Within HSE06 on r2SCAN geometries, an O atom (neighbours Ga at 1.83 Å (which has 4 O), Zn at 1.96 Å (4 O), In at 2.11 Å (3 O); 1.76 Å from the defect) at an O vacancy (charge +1; the missing O was bonded to 1 In, 1 Ga and 2 Zn; nearest metals Zn at 2.1 Å, Ga at 2.2 Å, In at 2.4 Å, Zn at 2.9 Å and Zn at 2.9 Å) in amorphous InGaZnO4 of low density (4.75 g/cm³) (remark: a learned potential made the glass; this form is never the stable one in HSE06) is found to have a s contribution to the local spin moment in the PAW sphere of 0.009 electrons and a spin-up minus spin-down p occupancy of the atom's PAW sphere of 0.057 electrons.